DFT results

Crystal; Symmetry; Theory; Result; lab value
SiC; P3m1; DFT (r2SCAN); refractive index for light polarized along the c axis 2.595; SiC (moissanite, P63mc): refractive index 2.654 (single crystal, at 755 nm, along c)
LiAlSe2; Pna21; DFT (r2SCAN); "refractive index for light polarized along the a axis 2.144; refractive index for light polarized along the c axis 2.151"; -
CdGeN2; I-42d; DFT (r2SCAN); "refractive index for light polarized perpendicular to the c axis 2.512; refractive index for light polarized along the c axis 2.490"; -
monoclinic Cu2SiS3; Cc; DFT (r2SCAN); "RI for light linearly polarised in the direction θ = 77° (from z), φ = 0° (from x) 2.774; index of refraction for b-polarized light 2.807"; -
Al8SiO14; Pmc21; DFT (r2SCAN); "refractive index for light polarized along the a axis 1.649; index of refraction for b-polarized light 1.622; refractive index for light polarized along the c axis 1.622"; -
wurtzite BeSe; P63mc; DFT (r2SCAN); "refractive index for light polarized perpendicular to the c axis 2.351; refractive index for light polarized along the c axis 2.378"; -
wurtzite AlAs; P63mc; DFT (r2SCAN); "refractive index for light polarized perpendicular to the c axis 2.853; refractive index for light polarized along the c axis 2.910"; AlAs (F-43m): refractive index 3.11 (at 633 nm), refractive index 3.2 (300 K)
Na2ZnSiO4; Pc; DFT (r2SCAN); "RI for light linearly polarised in the direction θ = 2° (from z), φ = 0° (from x) 1.615; RI for light linearly polarised in the direction θ = 88° (from z), φ = 180° (from x) 1.627"; -
Mg2ZnSeS2; Cmc21; DFT (r2SCAN); "index of refraction for b-polarized light 2.101; refractive index for light polarized along the c axis 2.132"; -
Pr3Si2O7Cl3; P21; DFT (r2SCAN); "RI for light linearly polarised in the direction θ = 4° (from z), φ = 0° (from x) 1.898; RI for light linearly polarised in the direction θ = 86° (from z), φ = 180° (from x) 1.918"; -
CuAlTeS; Cc; DFT (r2SCAN); "RI for light linearly polarised in the direction θ = 43° (from z), φ = 180° (from x) 2.731; RI for light linearly polarised in the direction θ = 47° (from z), φ = 0° (from x) 2.748"; -
ordered Ga0.5Al0.5N; I-42d; DFT (r2SCAN); "refractive index for light polarized perpendicular to the c axis 2.195; refractive index for light polarized along the c axis 2.194"; -
BaCa3Si10O6N12; P1; DFT (r2SCAN); RI for light linearly polarised in the direction θ = 80° (from z), φ = −149° (from x) 1.941; -
Be2PN3; Cmc21; DFT (r2SCAN); "refractive index for light polarized along the a axis 2.080; index of refraction for b-polarized light 2.067; refractive index for light polarized along the c axis 2.118"; -
AlSbO4; I41md; DFT (r2SCAN); "refractive index for light polarized perpendicular to the c axis 1.900; refractive index for light polarized along the c axis 1.960"; -
Al7BN8; Cm; DFT (r2SCAN); RI for light linearly polarised in the direction θ = 0° (from z), φ = 0° (from x) 2.078; -